Simulation summary

Task: estimate the r²SCAN+rVV10 result for planar-constrained hexagonal h-AlN doped with Zr on 6.25% of cation sites and charge-balanced by 2.08% cation vacancies (epitaxially strained to the (0001) plane of the wurtzite phase at -1% biaxial strain, single Al44Zr3N48 SQS).
Answer: effective coordination number of Al 3.4, mean bond length of Al 1.813 Å, effective coordination number of Zr 4.1, mean bond length of Zr 2.012 Å, effective coordination number of N 3.3 and mean bond length of N 1.821 Å

Q: What does r²SCAN+rVV10 give for Ca/Hf co-doped rocksalt Al0.67Sc0.33N with 8.33% Ca and 8.33% Hf on the cation sites (relaxed lattice parameters and positions (zero stress), one Al24Sc16Hf4Ca4N48 SQS, no configurational averaging)?
A: The effective coordination number of Al is 5.5, the mean bond length of Al is 2.083 Å, the effective coordination number of Sc is 5.8, the mean bond length of Sc is 2.194 Å, the effective coordination number of Ca is 5.8 and the mean bond length of Ca is 2.309 Å.

Task: estimate the r²SCAN+rVV10 result for layered hexagonal (held flat) AlN with Mg on 12.5% of the cation sites and Hf on 12.5% of the cation sites, with the dopants confined to every second basal plane (variable-cell relaxation to zero stress, Al36Mg6Hf6N48 supercell).
Answer: effective coordination number of Al 4.5, mean bond length of Al 1.970 Å, effective coordination number of Mg 4.7, mean bond length of Mg 2.051 Å, effective coordination number of Hf 4.9 and mean bond length of Hf 2.063 Å

Task: estimate the r²SCAN+rVV10 result for layered hexagonal phase of AlN containing beryllium at 4.17% and titanium at 4.17% of the cation sites, constrained to stay flat (relaxed lattice parameters and positions (zero stress), one Al44Be2Ti2N48 SQS, no configurational averaging).
Answer: effective coordination number of Al 4.7, mean bond length of Al 1.942 Å, effective coordination number of Be 3.8, mean bond length of Be 1.861 Å, effective coordination number of Ti 4.7 and mean bond length of Ti 1.965 Å

Q: What does r²SCAN+rVV10 give for Li/Ta co-doped rocksalt AlN with 16.7% Li and 16.7% Ta on the cation sites (relaxed lattice parameters and positions (zero stress), one Al32Li8Ta8N48 SQS, no configurational averaging)?
A: The effective coordination number of Al is 5.7, the mean bond length of Al is 2.033 Å, the effective coordination number of Ta is 5.5, the mean bond length of Ta is 2.053 Å, the effective coordination number of Li is 5.7 and the mean bond length of Li is 2.129 Å.

Q: What does r²SCAN+rVV10 give for layered hexagonal phase of AlN containing calcium at 16.7% and zirconium at 16.7% of the cation sites, constrained to stay flat (epitaxially strained to the (0001) plane of the wurtzite phase at -1% biaxial strain, single Al32Ca8Zr8N48 SQS)?
A: The effective coordination number of Al is 3.4, the mean bond length of Al is 1.843 Å, the effective coordination number of Ca is 4.4, the mean bond length of Ca is 2.217 Å, the effective coordination number of Zr is 4.1 and the mean bond length of Zr is 2.058 Å.

Task: estimate the r²SCAN+rVV10 result for Y-substituted Al0.67Sc0.33N in the layered hexagonal phase, kept flat, with Y at 16.7% cation-site occupancy (epitaxially strained to the (0001) plane of the wurtzite phase at +1% biaxial strain, single Al24Sc16Y8N48 SQS).
Answer: effective coordination number of Al 3.6, mean bond length of Al 1.912 Å, effective coordination number of Sc 4.5, mean bond length of Sc 2.101 Å, effective coordination number of Y 4.7 and mean bond length of Y 2.223 Å